Crystal	Space group	System	experiment	Theory	Calculated band gap in the cell [eV]
LaTaN2S	P4mm	light: lamp, lifetime: 1, gap: HSE06, bands: semilocal	-	HSE06, with r2SCAN's spin-orbit correction	1.60
CuAlTe2	I-42d	light: 520, lifetime: 1, gap: HSE06, bands: semilocal	band gap 2.06 eV (approximate)	HSE06, with r2SCAN's spin-orbit correction	2.06